Simulation summary

At the HSE06 level, a near-interface O vacancy with 2 N substituted for 2 O beside it, for amorphous HfO2 on amorphous InGaZn4O7 (distance from interface 1 into the amorphous HfO2: 0.2 Å) (remark: one site in one model; the glass itself may hold the carrier; the defect moves or rebonds away from this site; this method missed its lab check) shows a (+4/+1) charge transition level above the VBM of amorphous InGaZn4O7 of 2.43 eV.

According to TASK, V_O with added S near the a-Al2O3/a-InGaZn4O7 interface (distance from interface 1 into the amorphous Al2O3: 0.2 Å) (remark: one site in one model; one charge is only metastable; the glass itself may hold the carrier; the same calculation in HSE06 missed its lab check) has a (+1/0) charge transition level above the VBM of amorphous InGaZn4O7 of -0.13 eV.